According to HISS + one-dimensional multiphonon theory with HSE06 coupling, the H-As pair (H$_{i}$–As$_{Si}$) in 4H-silicon carbide (cubic-like Si lattice site (k), N↑ − N↓ = 0 at charge +2 and 1 at charge +1 (moments in μB), local-minimum but not lowest-energy structure at charge +2) (remark: one charge is never the lowest (negative U); the pair isn't bound at some charges; the carrier changes its orbital on the way; one vibration describes it poorly; such values missed their lab check badly, and real capture can be far faster) has a direct non-radiative multiphonon capture cross-section for holes at 300 K, defect initially in charge state +1 of 1.8e-19 cm².
At the HSE06 + one-dimensional multiphonon theory level, the O-H pair (O$_{i}$–H$_{i}$) in monoclinic gallium(III) oxide (spin magnetic moments of 1 and 0 μB in charge states 0 and -1, respectively, metastable in charge state -1) (remark: one charge is never the lowest (negative U); depends on where the coupling is taken; such values missed their lab check badly, and real capture can be far faster) shows a σ$_n$(T = 300 K) for direct multiphonon capture of an electron at a defect of charge 0 of 1.8e-16 cm², a σ$_n$(T = 150 K) for direct multiphonon capture of an electron at a defect of charge 0 of 2.5e-16 cm², a σ$_n$(T = 450 K) for direct multiphonon capture of an electron at a defect of charge 0 of 1.5e-16 cm², an electron trapping coefficient at 300 K via direct multiphonon emission, trap charge state 0 prior to capture of 4.1e-09 cm³/s and an activation energy of the electron capture cross-section near 300 K, charge state 0 of -0.01 eV.